Calculated properties

amorphous SiO2 with 4.1 OH per nm², reaction O-[C5H13O2Si]* + HfCl4 → O-HfCl3* + [C5H13O2Si]Cl at a full inhibitor layer of trimethoxy(propyl)silane (bound by Si(nPr)(OMe)3 + H* → SiC5H13O2* + CH4O; 2.8 per nm²), less one molecule per cell,, 1.45 nm² cell, gas at 10 Pa by transition-state theory on optB88-vdW//r²SCAN+rVV10 (remark: not checked against measurements; an unconfirmed saddle; one patch of a glass that a learned potential made; the separated products may be too high; the slab has a lower form; with estimated vibrations) → log10 of the net turnover frequency in s⁻¹ at 150 °C, neglecting competing reactions -13.1, log10 of the net turnover frequency in s⁻¹ at 250 °C, neglecting competing reactions -8.7, log10 of the net turnover frequency in s⁻¹ at 350 °C, neglecting competing reactions -7.3